formula  symmetry  case  method  remark  result
Rh3Co7  P-6m2, No. 187  -  PBEsol+DMFT  -  largest lasting moment of a d shell in the paramagnet 0.846 μB; largest instantaneous moment of a d shell 1.665 μB
V2W5  C2/m  -  DFT-PBEsol  -  density of states within about 0.2 eV of the Fermi level 0.439 states/eV per atom; shear modulus (Hill average) 124.8 GPa; Young's modulus (Hill average) 327.4 GPa; Poisson's ratio (Hill average) 0.311; longitudinal speed of sound in a polycrystal 5.285 km/s; transverse speed of sound in a polycrystal 2.767 km/s
L12 VPd3  -  (111) facet, 11.1 Å film  MEAM (force field)  -  surface energy 1.84 J/m2
PtCu6Zn  P4/mmm, No. 123  neutral Cu monovacancy (site 2 of 2), 32-atom cell, from the pure elements  DFT-PBEsol  -  formation energy 1.17 eV
Zr2ZnSi  Amm2  -  DFT (LDA)  -  density of states within about 0.4 eV of the Fermi level 0.676 states/eV per atom
Ca4AgCuN2  Amm2, No. 38  (010) facet, 5.3 Å film  DFT-PBEsol  -  surface energy 1.16 J/m2
La3Pd  -  thin film exposing the (100) face, about 7 Å thick  HSE12s  -  computed band gap 0.00 eV
CsZnInCl6  P312, No. 149  -  DFT-PBEsol  -  computed band gap 3.70 eV
KAg3ZrS4  P-43m, No. 215  -  DFT (LDA)  -  mean electron effective mass 0.31 m_e
Sr2AlBiO6  I4/m  (100) surface, 11.1 Å film  HISS  -  computed band gap 2.31 eV
Mg5LaAg4  P4/mmm, No. 123  neutral La monovacancy, 40-atom cell, from the pure elements  r2SCAN+D3(BJ)+SOC  doubtful: it includes the strain energy of another functional's geometry  formation energy 1.42 eV
TiNbAlN  P-6m2, No. 187  (11-20) facet, 7.5 Å film  DFT (r2SCAN)  -  mean distance to the nearest neighbour 2.217 Å; distance between the film's outermost nuclei 5.965 Å; shortest distance between two atoms 1.924 Å
U2N2Te  I4/mmm, No. 139  -  DFT (r2SCAN)  doubtful: it includes the strain energy of another functional's geometry  formation energy -1.70 eV/atom
Zr2TiVC4  R3m, No. 160  -  vdW-DF2  -  density of states within about 0.2 eV of the Fermi level 0.331 states/eV per atom
Fe15GaGe4  P4/mmm, No. 123  -  v2-sregTM  -  density of states within about 0.4 eV of the Fermi level 0.639 states/eV per atom; spin polarisation near the Fermi level -26.07 %; largest spin moment on one atom 2.386 μB
Nb3Co  Pm-3n, No. 223  -  MACE-MPA-0 (machine-learned potential)  -  shear modulus (Hill average) 67.81 GPa; Young's modulus (Hill average) 183.3 GPa; elastic constant C11 361.7 GPa; elastic constant C12 128.3 GPa; elastic constant C44 46.37 GPa; highest zone-centre vibration of the computed cell 288.2 cm⁻¹
Mg5CuO6  C2/m, No. 12  Ag substitutional on Cu, 1 in 4  hybrid DFT (HSE06)  doubtful: a missing or small moment may come from starting with too little spin, or none  net spin moment of the cell 2 μB
Ta2NbGa2  P4/mbm, No. 127  (100) facet, 13.7 Å film  BEEF-vdW  -  computed band gap 0.00 eV
Pd2AuGa2  P4/mbm, No. 127  (100) facet, 10.7 Å film  hybrid DFT (HSE06)  -  computed band gap 0.00 eV
Y3Cu9ZnGa5  R32, No. 155  middle pair  DFT (r2SCAN)  -  lattice constant a 9.061 Å; lattice constant c 23.68 Å; shortest distance between the two Zn atoms 3.945 Å
MgCd2S3  Cmc2_1, No. 36  (100) facet, 18.4 Å film  PET-OMAD-S+D3(BJ) (machine-learned potential)  -  surface energy 0.63 J/m2
Ga7P4As3  Cm, No. 8  -  MS-PBEl  -  computed widest gap near the Fermi level 1.442 eV; computed gap between filled and empty levels 1.442 eV
RuRh2Al3  P4/mmm, No. 123  Pb substitutional on Al (8-fold site), 1 in 12  HSEsol  -  density of states within about 0.4 eV of the Fermi level 0.153 states/eV per atom
As2Te5  C2/m, No. 12  -  HISS  -  density of states within about 0.4 eV of the Fermi level 0.054 states/eV per atom
TiSnTaSe6  P3m1, No. 156  Pb substitutional on Sn, 1 in 4  vdW-DF3-opt1  doubtful: it includes the strain energy of another functional's geometry  substitution energy 1.23 eV
Na2CoSe2  Ibam  -  DFT (r2SCAN)  not the ground state  density of states within about 0.4 eV of the Fermi level 0.462 states/eV per atom; spin polarisation near the Fermi level -93.87 %; largest spin moment on one atom 2.265 μB
thortveitite (scandium disilicate)  -  Nb substitutional on Si, 1 in 8  r2SCAN+D3(BJ)-ATM  -  net spin moment of the cell 1 μB; largest spin moment on one atom 0.414 μB
YNpSb2  P4/mmm, No. 123  -  DFT (r2SCAN)  -  density of states within about 0.2 eV of the Fermi level 0.180 states/eV per atom; mean Fermi velocity 4.077 10⁵ m/s; spin polarisation near the Fermi level 48.20 %; largest spin moment on one atom 3.882 μB
PtSTe  P2_1/m, No. 11  neutral S on the Pt site, 24-atom cell, from the pure elements  PET-OMAD-S (machine-learned potential)  -  formation energy 1.78 eV
Ba3MoO6  P21/c  Cs substituting for Ba (6-fold site), 1 in 12  r2SCAN+rVV10  -  net spin moment of the cell 1 μB; largest spin moment on one atom 0.386 μB
Ga6AlAs7  R3, No. 146  neutral Ga on the As site (site 3 of 3), 42-atom cell, from the pure elements  DFT (r2SCAN)  doubtful  formation energy 2.55 eV
strontium pyrotantalate  C2/m, No. 12  (110) facet, 5.6 Å film  DFT-PBEsol  -  ionization energy 6.43 eV